Compound & Space group & System & Functional & Remark & Result \\
\hline
(0001)-oriented Ge(SeO$_4$)$_2$ surface & P-3 & - & HSE06, as a correction to r²SCAN+rVV10 & - & HSE06 ionization potential 10.43 eV; hybrid-functional (HSE06) electron affinity at the most stable facet 6.31 eV \\
(0 0 1)-oriented Cd$_6$(OH)S$_5$Cl surface & P2$_1$/m & - & HSE06, as a correction to r²SCAN+rVV10 & - & HSE06 ionization potential 7.61 eV; hybrid-functional (HSE06) electron affinity at the most stable facet 5.28 eV \\
(1 0 0)-oriented Nb$_2$O$_2$F$_3$ surface & C2/c & - & HSE06, as a correction to r²SCAN+rVV10 & - & HSE06 ionization potential 5.98 eV; hybrid-functional (HSE06) electron affinity at the most stable facet 4.95 eV \\
(01-12)-oriented delafossite NdCuO$_2$ surface & - & against: GaAs & HSE06, as a correction to r²SCAN+rVV10 & 4f levels left out & HSE06 ionization potential 5.39 eV; EA (HSE06) 1.62 eV \\
(0 2 1)-oriented ZnMo$_3$F$_{20}$ surface & P-1 & - & HSE06, as a correction to r²SCAN+U+rVV10 & about 0.8 eV more on a face of like energy & HSE06 ionization potential 10.64 eV; hybrid-functional (HSE06) electron affinity at the most stable facet 6.81 eV \\
(01-12)-oriented delafossite CuGaO$_2$ surface & - & - & HSE06, as a correction to r²SCAN+rVV10 & - & HSE06 ionization potential 5.79 eV; hybrid-functional (HSE06) electron affinity at the most stable facet 3.30 eV \\
(01-12)-oriented LiAuF$_6$ surface & R-3 & - & HSE06, as a correction to r²SCAN+rVV10 & - & HSE06 ionization potential 11.25 eV; hybrid-functional (HSE06) electron affinity at the most stable facet 6.98 eV \\
(0 0 1)-oriented Zn$_3$WO$_6$ surface & I-42m & - & HSE06, as a correction to r²SCAN+rVV10 & - & HSE06 ionization potential 10.82 eV; hybrid-functional (HSE06) electron affinity at the most stable facet 7.25 eV \\
(0 0 1)-oriented Nb$_2$Mo$_2$O$_{11}$ surface & C2/m & - & HSE06, as a correction to r²SCAN+rVV10 & - & HSE06 ionization potential 9.38 eV; hybrid-functional (HSE06) electron affinity at the most stable facet 6.22 eV \\
(1 2 1)-oriented K$_4$Ba$_8$SbAs$_3$O$_4$ surface & Pm & against: Si & HSE06, as a correction to r²SCAN+rVV10 & - & HSE06 ionization potential 1.96 eV; EA (HSE06) 0.79 eV \\
CsCuTe & P4/nmm & (001) surface & HSE06, as a correction to r²SCAN+rVV10 & - & HSE06 ionization potential 1.34 eV; hybrid-functional (HSE06) electron affinity at the most stable facet 0.23 eV \\
(0 0 1)-oriented GeAsS$_3$F surface & C2/m & - & HSE06, as a correction to r²SCAN+rVV10 & about 2.6 eV less on a face of like energy & HSE06 ionization potential 8.29 eV; EA (HSE06) 5.34 eV \\
(1 0 0)-oriented BiHf$_3$Si$_3$BO$_{16}$ surface & P-4m2 & - & HSE06, as a correction to r²SCAN+rVV10 & - & HSE06 ionization potential 8.76 eV; hybrid-functional (HSE06) electron affinity at the most stable facet 6.69 eV \\
(11-20)-oriented NpB$_6$O$_{12}$ surface & R-3 & - & HSE06, as a correction to r²SCAN+rVV10 & - & HSE06 ionization potential 9.74 eV; hybrid-functional (HSE06) electron affinity at the most stable facet 6.10 eV \\
SmBr3 & Cmcm & (010) surface & HSE06, with the vacuum from r²SCAN+rVV10 & 4f levels left out & HSE06 ionization potential 7.47 eV; EA (HSE06) 3.79 eV \\
Cu2CdGeTe3Se & Cm & (001) surface & HSE06, as a correction to r²SCAN+rVV10 & - & HSE06 ionization potential 4.94 eV; EA (HSE06) 4.15 eV \\
(10-10)-oriented NiNb$_3$F$_{18}$ surface & P321 & - & HSE06, as a correction to r²SCAN+rVV10 & - & HSE06 ionization potential 11.69 eV; hybrid-functional (HSE06) electron affinity at the most stable facet 8.40 eV \\
(1 1 0)-oriented CuMg$_2$AlSe$_4$ surface & Pmn2$_1$ & against: water & HSE06, as a correction to r²SCAN+rVV10 & - & HSE06 ionization potential 6.17 eV; EA (HSE06) 3.34 eV \\
(0 1 0)-oriented PbAsO$_2$I surface & Cc & against: water & HSE06, as a correction to r²SCAN+rVV10 & - & HSE06 ionization potential 6.55 eV; EA (HSE06) 3.83 eV \\
(10-10)-oriented Ca$_2$ScTaO$_6$ surface & R3 & against: GaAs & HSE06, as a correction to r²SCAN & a learned potential puts a cut that couldn't be used 0.14 J/m² lower & HSE06 ionization potential 7.02 eV; EA (HSE06) 1.28 eV \\
Cs2GaAlTe4 & I-42m & (110) surface & HSE06, as a correction to r²SCAN+rVV10 & - & HSE06 ionization potential 3.31 eV; EA (HSE06) 1.21 eV \\
(1 1 2)-oriented GdNb$_2$O$_6$ surface & P-1 & - & HSE06, as a correction to r²SCAN+rVV10 & - & HSE06 ionization potential 4.17 eV; hybrid-functional (HSE06) electron affinity at the most stable facet 2.75 eV \\
(0 1 0)-oriented TlAt surface & Cmcm & - & HSE06, as a correction to r²SCAN+rVV10 & about 0.4 eV more on a face of like energy & HSE06 ionization potential 5.01 eV; hybrid-functional (HSE06) electron affinity at the most stable facet 3.09 eV \\
(0 1 0)-oriented CsCu$_2$VS$_4$ surface & Ama2 & - & HSE06, as a correction to r²SCAN+rVV10 & - & HSE06 ionization potential 4.62 eV; hybrid-functional (HSE06) electron affinity at the most stable facet 2.46 eV \\
(0 0 1)-oriented ScVO$_4$ surface & C2/m & - & HSE06, as a correction to r²SCAN+rVV10 & from the mean of two faces 0.6 eV apart & HSE06 ionization potential 8.77 eV; EA (HSE06) 4.37 eV \\
HgAsP & R3m & (0001) surface & HSE06, as a correction to r²SCAN+rVV10 & from the mean of two unlike faces & HSE06 ionization potential 5.20 eV; hybrid-functional (HSE06) electron affinity at the most stable facet 4.32 eV \\
(0 0 1)-oriented Ti$_6$WO$_{15}$ surface & P2$_1$/m & - & HSE06, as a correction to r²SCAN+rVV10 & - & HSE06 ionization potential 9.87 eV; hybrid-functional (HSE06) electron affinity at the most stable facet 7.13 eV \\
LiAl3As2S2 & Pmc21 & (010) surface, against: water & HSE06, as a correction to r²SCAN+rVV10 & - & HSE06 ionization potential 5.25 eV; EA (HSE06) 2.64 eV \\
(01-12)-oriented WTeO$_6$ surface & R-3 & - & HSE06, as a correction to r²SCAN+U+rVV10 & about 0.5 eV more on a face of like energy & HSE06 ionization potential 9.50 eV; hybrid-functional (HSE06) electron affinity at the most stable facet 6.05 eV \\
GeSi11C12 & P3m1 & (11-20) surface & HSE06, as a correction to r²SCAN+rVV10 & - & HSE06 ionization potential 6.26 eV; EA (HSE06) 3.19 eV \\
(1 0 0)-oriented Hg$_3$(BF$_4$)$_2$F$_4$ surface & C2/c & - & HSE06, as a correction to r²SCAN+rVV10 & a learned potential puts a cut that couldn't be used 0.07 J/m² lower & HSE06 ionization potential 9.47 eV; hybrid-functional (HSE06) electron affinity at the most stable facet 5.79 eV \\
(0001)-oriented Cu$_3$PO$_4$ surface & P-3m1 & - & HSE06, as a correction to r²SCAN+rVV10 & - & HSE06 ionization potential 5.93 eV; hybrid-functional (HSE06) electron affinity at the most stable facet 4.05 eV \\